Simulation summary

| Compound | Case | Functional | Result |
|---|---|---|---|
| non-centrosymmetric orthorhombic Pca21 Hf0.5Zr0.5O2 with Se on 6.25% of the anion positions | zero external stress, random alloy modelled by one Hf16Zr16O60Se4 SQS | r2SCAN+rVV10 | average transverse effective charge Z*T of Hf 5.24 e; average transverse effective charge Z*T of Zr 5.35 e; average transverse effective charge Z*T of O -2.70 e; average transverse effective charge Z*T of Se -1.84 e |
| N,H-codoped monoclinic HfO2 (P21/c) with N on 3.12% and H on 3.12% of anion sites | supercell of Hf32O60N2H2, σij = 0 for all components | r2SCAN+rVV10 | average transverse effective charge Z*T of Hf 5.09 e; average transverse effective charge Z*T of O -2.58 e; average transverse effective charge Z*T of N -3.19 e; average transverse effective charge Z*T of H -0.91 e |